Computed values

r2SCAN meta-GGA predicts that TaHfB4 in P6/mmm has a magnetic moment per atom of 0.00 μB per atom.
r2SCAN meta-GGA predicts that WHf44B90 in Cmmm has a magnetic moment per atom of 0.00 μB per atom.